DFT results

- Mg+Ge co-substituted GaN in the zinc blende structure (cation site fractions: Mg 25%, Ge 25%), stress-free, Ga24Mg12Ge12N48 SQS supercell, one configuration: r²SCAN+rVV10 (remark: not checked against measurements) cell length a 4.521 Å
- perovskite BaTiO3 with 1 C for Ti in 8 formula units, stress-free, space group R3m, pseudocubic axes a ≤ b ≤ c: DFT-PBEsol (remark: not checked against measurements; functionals give different forms of the perovskite cell) a-axis length 4.005 Å, length of lattice vector b 4.005 Å, cell length c 4.005 Å, formula-unit volume 64.23 Å³, average M–X–M angle between connected octahedra 167.5 deg, maximum deviation of the cell angles from 90° 0.7 deg
- layered hexagonal (held flat) Al0.75Sc0.25N with Zr on 6.25% of the cation sites and compensating vacancies on 2.08% of the cation sites, clamped to the wurtzite phase's (0001) plane at +3% biaxial strain, one quasi-random Al32Sc12Zr3N48 cell: DFT-PBEsol (remark: not checked against measurements) cell length a 3.382 Å, c-axis length 4.349 Å
- TiO2:Al (rutile, 2 Al_Ti + 1 V_O in 8 f.u.), lowest-energy ordering sampled, (110) thin film, 50% of the misfit with IrO2 accommodated elastically, Cm structure, undistorted rutile axes labeled so that a ≤ b: DFT (LDA) (remark: not checked against measurements; the film keeps a shear from its dopants' order) a-axis length 4.459 Å, length of lattice vector b 4.459 Å, cell length c 3.034 Å
- zinc and molybdenum co-doped GaN, hexagonal BN-like polymorph with planarity enforced, 37.5% and 12.5% of cation sites respectively, stress-free, Ga24Zn18Mo6N48 SQS supercell, one configuration: r²SCAN+rVV10 (remark: not checked against measurements; an electronic state is unsure) cell length a 3.338 Å, c-axis length 4.750 Å
- Na+In co-substituted ZnO in the zinc blende structure (cation site fractions: Na 25%, In 25%), stress-free, Zn24Na12In12O48 SQS supercell, one configuration: DFT (r2SCAN) (remark: not checked against measurements) cell length a 4.770 Å
- magnesium and silicon co-doped AlN, hexagonal BN-like polymorph with planarity enforced, 16.7% and 16.7% of cation sites respectively, epitaxially strained to the (0001) plane of the wurtzite phase at +3% biaxial strain, single Al32Mg8Si8N48 SQS: DFT-PBEsol (remark: not checked against measurements) cell length a 3.220 Å, c-axis length 4.267 Å
- perovskite superlattice with SrTiO3 and SrHfO3 layered parallel to the (110) plane, 2/2 SL, zero-stress cell, space group 7 (Pc), pseudocubic frame, a ≤ b: DFT (LDA) (remark: not checked against measurements) a-axis length 3.944 Å, length of lattice vector b 3.944 Å, cell length c 3.980 Å, formula-unit volume 61.90 Å³, average M–X–M angle between connected octahedra 160.9 deg